## gas-phase dissociative ionization e⁻ + MoCp2Br → MoCp2⁺ + Br + 2 e⁻
PBE0-D3(BJ)//ωB97X-D3(BJ) results
remark: not checked against measurements
0 K thermochemical threshold energy: 8.75 eV

## clean (100) face of TiN versus amorphous Si3N4 carrying 4.3 NH2 and 4.3 NH groups per square nanometer, initial uptake of tricarbonyl(trimethylenemethane)ruthenium after the inhibitor pyrrole (100 Pa; a full layer wherever it stays), 10 Pa precursor partial pressure
transition-state theory on r²SCAN+rVV10 (no better than guessing on published processes) results
remark: this method missed its lab check on sticking probabilities; first steps on ideal surfaces, not a film's selectivity; one patch of a glass that a learned potential made; the limits are for a further step that takes 1 s or no time; the slab has a lower form; this approach missed its lab check on selectivity; uptake on Si3N4 is rough; uptake on TiN(100) is rough
lower bound of log10 of the TiN(100)-to-Si3N4 uptake-rate ratio at 150 °C: -14.3
lower bound of log10 of the TiN(100)-to-Si3N4 uptake-rate ratio at 250 °C: -12.4
lower bound of log10 of the TiN(100)-to-Si3N4 uptake-rate ratio at 350 °C: -10.7
log10(r_TiN(100)/r_Si3N4) upper bound (150 °C): -3.9
log10(r_TiN(100)/r_Si3N4) upper bound (250 °C): -1.8
log10(r_TiN(100)/r_Si3N4) upper bound (350 °C): -1.8

## loss of one F atom from adsorbed SiFCH3 to the Ni/Si-terminated NiSi(111) surface, leaving SiCH3* and F*
rev-vdW-DF2 results
remark: this method missed its lab check
activation energy from the adsorbed reactant: 0.46 eV

## polar Pca2₁ phase of Hf0.5Zr0.5O2 with 6.25 cat.% Er and compensating vacancies on 1.56% of O sites, biaxially strained (0%) (111) film, one Hf15Zr15Er2O63 special quasi-random supercell, monodomain state, direction 1 the long axis and direction 3 the polar axis, with P measured from fluorite
r2SCAN meta-GGA results
remark: not checked against measurements
piezoelectric stress constant e33: -1.16 C/m²
piezoelectric stress constant e31: -1.49 C/m²
piezoelectric stress constant e32: -1.50 C/m²
piezoelectric stress constant e15: -0.22 C/m²
piezoelectric stress constant e24: 0.66 C/m²

## melt-quenched amorphous InGaZnO4 (quench rate 3 K/ps), Ga atom (bonded to 5 O at 1.87 to 2.13 Å) (the higher in coupling of 2 such), pristine structure from quench run 3
r2SCAN meta-GGA results
remark: such values missed their lab check; a learned potential made the glass
quadrupole interaction constant C_Q of the ⁷¹Ga nucleus: -15.0 MHz
EFG asymmetry parameter η: 0.28

## monoclinic ZrO2 (P21/c), N on O's site next to a vacancy of O, charge 0, spin 1/2, on the O site with 4 Zr at a mean 2.21 Å and the O site with 3 Zr at a mean 2.09 Å, about C1 symmetry, nucleus: N with 4 Zr at 2.09 to 2.24 Å, part of the defect, 4.41 Å from the atom with the most spin
r²SCAN on HSE06 geometries results
¹⁴N nuclear quadrupole coupling constant: -0.63 MHz
spin density integrated over the atom's Voronoi cell: 0.052 electrons

## Ti-covered Ti5Si3(0001) surface with Si/Ti termination (atomic Ti adlayer), slab cell with a surface area of 1.44 nm²
rev-vdW-DF2 results
remark: not checked against measurements; lies above a mixture of thinner and denser layers in rev-vdW-DF2
mean energy of formation per adsorbate from Ti(s) at 6.9 per nm²: 0.04 eV
mean energy of formation per adsorbate from Ti(s) at 8.3 per nm²: 0.08 eV
mean energy of formation per adsorbate from Ti(s) at 9.7 per nm²: 0.09 eV
mean energy of formation per adsorbate from Ti(s) at 11.1 per nm²: 0.09 eV

## amorphous Ga2O3, O atom (neighbours Ga at 1.83 Å (which has 4 O), Ga at 1.91 Å (5 O), Ga at 1.94 Å (5 O)), defect-free, quenched sample 3
HSE06 ΔSCF on r²SCAN geometries results
remark: not checked against measurements; a learned potential made the glass
O 1s chemical shift in binding energy, referenced to the average of all O sites in the defect-free film: -0.26 eV

## low-density SiO2 glass, one Ne atom, saddle point at a single cell's diffusion bottleneck, in an Si8O8 ring, centered 2.29 Å from the closest atom of the guest-free glass, closest contact d(Ne–O) = 2.51 Å
r²SCAN+rVV10 results
remark: the glass is a bond-switching model
net atomic charge on Ne (Bader): -0.02 e
maximum displacement magnitude among the glass matrix atoms: 0.22 angstrom
glass deformation energy E_def: 0.08 eV

## organosilicate glass (SiCOH) with CH2 as a quarter of its bridges (modelled as Si32C16O48H32), one He atom, at one cell's bottleneck, in a ring of 7 Si and 7 O atoms, centred 2.46 Å from the nearest atom of the undisturbed glass, closest contact He to O 2.52 Å
r²SCAN+rVV10 results
remark: not checked against measurements; the glass is a bond-switching model
Ea for permeation (highest transition state on the easiest route through the glass vs. the free gas): 0.08 eV
bottleneck energy of the easiest diffusion path through the glass, relative to the most stable site: 0.11 eV
zero-point energy correction to the permeation barrier: 0.03 eV

## gas-phase dissociative ionization e⁻ + GeMe3(OPh) → GeMe2(OPh)⁺ + CH3 + 2 e⁻
PBE0-D3(BJ)//ωB97X-D3(BJ) results
remark: not checked against measurements
0 K thermochemical threshold energy: 9.72 eV

## amorphous HfO2 with 6.7 OH per 100 Å² of surface, reaction C4H9S* + H* → BuSH at a full inhibitor layer of butanethiol (bound by BuSH + OH* → C4H9S* + H2O; 3.3 per nm²), in-plane cell area 1.19 nm²
transition-state theory on r²SCAN+rVV10 results
remark: this method missed its lab check on layers' densities and losses; one patch of a glass that a learned potential made
log10 of the net rate per site in s⁻¹ at 150 °C, ignoring competing reactions: -8.3
log10 of the net rate per site in s⁻¹ at 250 °C, ignoring competing reactions: -3.2
log10 of the net rate per site in s⁻¹ at 350 °C, ignoring competing reactions: 0.2
log10 of the net rate per site in s⁻¹ at 450 °C, ignoring competing reactions: 2.6

## TiO2 anatase, pseudomorphic (101) layer, biaxial strain ε∥ = -1%, C2/m, indexed on the ideal anatase cell
r²SCAN+rVV10 results
remark: this method missed its lab check; r2SCAN+rVV10 missed a lab check of how strain shifts anatase's soft mode
frequency of the soft mode polarized along a: 226 cm⁻¹
soft-mode frequency (E ∥ b): 261 cm⁻¹
wavenumber of the soft transverse optical phonon polarised along c: 348 cm⁻¹
proportion of the ionic dielectric response along a arising from the soft phonon: 0.84
b-axis soft-mode contribution normalized to the b-axis ionic dielectric constant: 0.75
proportion of the ionic dielectric response along c arising from the soft phonon: 0.99

## SiH4 molecule adsorbed on the bare (001) facet of W2N in the tetragonal β-Mo2N structure, coverage 0.68 per nm², reacted: split into SiH (on W) and 3 × H (on W), 3 Si-H bonds opened
rev-vdW-DF2 results
remark: the surface is metastable, as it has a lower form
d_min(Si_ads-W_surf): 2.52 angstrom

## a-In–Ga–Zn–O with cation ratio In:Ga:Zn = 5:1:6, O atom (bonded to 1 In, 2 Ga and 1 Zn; to 2 Ga and 1 Zn without the defect; 3.98 Å from the defect) at an O vacancy holding two H (charge +2; as one H on metal and a hydroxyl; the missing O was bonded to 3 In; nearest metals In at 2.0 Å, In at 2.3 Å, In at 2.6 Å, In at 2.9 Å and In at 3.3 Å)
r2SCAN meta-GGA results
remark: such values missed their lab check; a learned potential made the glass
nuclear quadrupole coupling constant C_Q of ¹⁷O: 4.45 MHz
EFG asymmetry parameter η: 0.16

## the gas-phase ligand exchange Al(CH3)2Cl + SiH3N(CH3)2 → Al(N(CH3)2)(CH3)Cl + SiH3CH3
r²SCAN-D4//ωB97X-D3(BJ) results
remark: not checked against measurements
activation enthalpy at 298 K relative to the separated reactants on the singlet surface: -3.7 kJ mol⁻¹

## gas-phase dissociative electron attachment e⁻ + SiMe2Cl → SiMe2⁻ + Cl
CCSD(T)//ωB97X-D3(BJ) results
remark: not checked against measurements
0 K thermochemical threshold energy: 3.27 eV

## monoclinic (P21/c) ZrO2 with La on 6.25% of the cation sites and compensating vacancies on 1.56% of the O sites, with the dopants filling adjacent cation planes in turn, normal to the polar phase's b axis, stress-free, Zr30La2O63 cell
r²SCAN+rVV10 results
remark: not checked against measurements
mean high-frequency relative permittivity: 4.88

## the reaction Ru(cymene)(chd)* → Ru(cyclo[CH2CHCHCHCHCH])(cymene)* + H* on Ru(0001) precovered with 5.0 H per nm², 1.59 nm² cell, chd: 1,3-cyclohexadiene, cymene: p-cymene
rev-vdW-DF2 results
remark: this method missed its lab check on clean surfaces' barriers; the search may have missed a lower arrangement of the layer
activation energy from the adsorbed reactant: 0.81 eV
transition-state destabilisation relative to the clean surface, both energies referenced to the gas (positive = less stable): 0.14 eV

## a-InGaO (In:Ga = 2:1), In atom (bonded to 5 O; to 6 O without the defect; 2.46 Å from the defect) at an O vacancy (charge +2; the missing O was bonded to 2 In and 1 Ga; nearest metals Ga at 1.8 Å, In at 2.5 Å, In at 2.6 Å, In at 2.9 Å and In at 3.4 Å)
HSE06 on r²SCAN geometries results
remark: such values missed their lab check, which had only other elements; a learned potential made the glass; includes a lasting rearrangement of the glass; the sign means little, as η is near 1
quadrupole coupling constant C_Q of ¹¹⁵In: -277 MHz

## a-Si3N4 surface bearing 4.3 NH2 groups and 4.3 NH groups per nm², reaction NH2* + ethanedithiol → C2H5S2* + NH3 (ethanedithiol = 1,2-ethanedithiol), in-plane cell area 1.16 nm²
rev-vdW-DF2//r²SCAN+rVV10 results
remark: r2SCAN+rVV10 missed its lab check on barriers; a higher saddle may lie on the way; its edge-sharing tetrahedra may be unusually reactive; one patch of a glass that a learned potential made; the saddle covers only part of the step; the slab has a lower form
surface reaction barrier starting from the adsorbed state: 0.83 eV
transition-state energy referenced to the reactants at infinite separation: 0.09 eV

## gallium nitride GaN, P at the N position adjacent to H at an interstitial site (P_{N}–H_{i}), charge -1, Cs symmetry, local vibrational mode: the highest of 3, mainly a stretch of Ga-H
PBEsol at r²SCAN's lattice results
ω_harm: 1728 cm⁻¹

## isolated cesium atom on a free-standing hexagonal BN monolayer with a single boron vacancy
HSE06+rVV10 on r²SCAN+rVV10 geometries results
remark: the same calculation in r2SCAN+rVV10 missed its lab check
E_sheet + E_free atom − E_sheet+atom at the most stable site: 4.27 eV
energy at the top of the pass-through barrier, relative to the atom far from the sheet: 3.98 eV
energy of the lowest-energy site referenced to the adatom on the pristine sheet: -3.99 eV
energy of the penetration transition state referenced to the adatom on the pristine sheet: 4.26 eV

## magnesium oxide MgO, missing Mg atom (VMg), charge +1, spin 3/2, about C2v symmetry, nucleus: O with 5 Mg at 2.12 to 2.23 Å, with the most spin, mean of 2 alike
HSE06 hybrid DFT results
remark: HSE06, which gave the structure, may spread the hole too far
p-projected spin magnetization within the atom's PAW sphere: 0.621 electrons